Computed values

## OH-terminated amorphous SiO₂ (4.1 OH nm⁻²), MoO2Cl2 adsorbed on a full inhibitor layer of hexamethyldisilazane (bound by SiMe3(NHSiMe3) + H* → SiC3H9* + SiC3H11N; 2.8 per nm²), supercell area of 1.45 nm²
ωB97M-V//r2SCAN+rVV10 results
remark: not checked against measurements; one patch of a glass that a learned potential made; the slab has a lower form
adsorption energy for molecular (undissociated) adsorption, negative if favorable: -0.47 eV